First-principles data

Cs3NiO2(SeO3) (P-1) by r²SCAN+U → net magnetic moment μ 0.00 Bohr magnetons per atom
CoTaTe2 (P2_1/c) by r²SCAN+rVV10 → net magnetic moment μ 0.00 Bohr magnetons per atom
ErNiGe (Pnma) by PBE (remark: 4f moments left out) → net magnetic moment μ 0.00 Bohr magnetons per atom
SrCaAs (I4/mmm) by r²SCANh → net magnetic moment μ 0.00 Bohr magnetons per atom